Simulation summary

formula & case & theory & remark & electron-impact ionization rate coefficient (Maxwellian electrons, kT = 2 eV) [m³/s] & electron-impact ionization rate coefficient (Maxwellian electrons, kT = 3 eV) [m³/s] & electron-impact ionization rate coefficient (Maxwellian electrons, kT = 5 eV) [m³/s] & electron-impact ionization rate coefficient (Maxwellian electrons, kT = 10 eV) [m³/s] \\
\hline
gaseous B(OMe)2 & name: dimethoxoboron & binary-encounter-Bethe (BEB) theory on G0W0 levels//ωB97X-D3(BJ) & not checked against measurements & 3e-16 & 2.1e-15 & 1.3e-14 & 7.1e-14 \\
gaseous NiCl2(cod) & name: dichloro(1,5-cyclooctadiene)nickel & binary-encounter-Bethe (BEB) theory on G0W0 levels//ωB97X-D3(BJ) & not checked against measurements & 7.2e-16 & 5.9e-15 & 3.9e-14 & 2e-13 \\
gaseous Se(CF3)Cl & name: chloro(trifluoromethyl)selenium & binary-encounter-Bethe (BEB) theory on G0W0 levels//ωB97X-D3(BJ) & not checked against measurements & 2.1e-16 & 1.8e-15 & 1.3e-14 & 7.1e-14 \\
gaseous HfClBr & name: bromochlorohafnium & binary-encounter-Bethe (BEB) theory on G0W0 levels//ωB97X-D3(BJ) & not checked against measurements; spin-contaminated & 8.6e-16 & 5.3e-15 & 2.7e-14 & 1.1e-13 \\